We ran DFT-PBEsol on orthorhombic GaBO2S (Ima2) and found that its formation enthalpy is -1.6 eV atom⁻¹.